Calculated properties

Within ωB97M-V//ωB97X-D3(BJ), gaseous TaCl3(OH) (name: trichloro(hydroxo)tantalum) (remark: not checked against measurements) is found to have a vertical IE of 7.58 eV, an AIE of 6.79 eV and a vertical electron affinity EA_v of 0.94 eV.
gaseous PCl2(SH) (name: dichloro(sulfanyl)phosphine) was studied in ωB97M-V without VV10//ωB97X-D3(BJ), where its permanent dipole moment (PDM) equals 1.57 D.
Within r2SCAN+rVV10, SrTiO3 (perovskite) (P1 phase, epitaxially strained in the (110) plane to match SrMoO3) (remark: not checked against measurements; its symmetry isn't settled) is found to have an effective number of neighbours coordinating titanium of 5.7, a largest deviation of Ti from its ideal lattice site of 0.13 Å and a largest deviation of O from its ideal lattice site of 0.14 Å.
Within r2SCAN+rVV10, the etch step (*Ge)2(*GeCl)GeCl + H(g) → (*Ge)(*GeCl)GeHCl + *Ge• (H• breaking the Ge-Ge back bond) on Ge(100)-(2×1), with one Cl on each dimer atom (1.28 nm² cell) (remark: its electronic state is in doubt) is found to have a difference in zero-point vibrational energy between the product and the separated reactants of 0.19 eV.
The reaction C3H8ClSi* + H2O → SiMe3Cl + OH* at a full inhibitor layer of chlorotrimethylsilane (bound by SiMe3Cl → SiC3H8Cl* + ½ H2; 1.9 per nm²) on bare ruthenium(0001) (supercell area of 1.57 nm²) was studied in optB88-vdW//r2SCAN+rVV10 (remark: r2SCAN+rVV10 missed its lab check on layers' densities and losses; a barrierless path may exist; some of the layer's molecules broke further as it was packed; the reference surface relaxed to a lower form; the surface rearranged as it relaxed), where its energy of the transition state with respect to the separated reactants equals 0.68 eV.
Within r2SCAN meta-GGA, an O atom (bonded to 2 Ga and 1 Zn; 2.76 Å from the defect) at an O vacancy holding one H (charge -1; as H on metal; the missing O was bonded to 3 Ga; nearest metals Ga at 1.4 Å, Zn at 2.0 Å, Ga at 2.3 Å, Zn at 3.0 Å and Ga at 3.2 Å) in amorphous In-Ga-Zn oxide (In:Ga:Zn = 1:2:1) (remark: such values missed their lab check; a learned potential made the glass; metals trap two of the electrons, and in HSE06 such forms are almost never as stable as charge +1) is found to have a C_Q(¹⁷O) of 5.18 MHz and an EFG asymmetry parameter η of 0.73.
Fe_Hf in baddeleyite-type hafnium oxide (charge +1, spin 5/2, about C1 symmetry, nucleus: Hf with 7 O at 2.04 to 2.25 Å, 3.13 Å from the atom with the most spin) was studied in r2SCAN on HSE06 geometries, where its spin density integrated over the atom's Voronoi cell equals 0.000 electrons.
Within r2SCAN meta-GGA, Pca21-phase ZrO2 with germanium on 6.25% of its cation sites and charge-uncompensated vacancies on 3.12% of its O sites (0 GPa, Zr30Ge2O62 quasirandom supercell, single configuration) (remark: not checked against measurements) is found to have a B_VRH of 171 GPa and a GH of 91 GPa.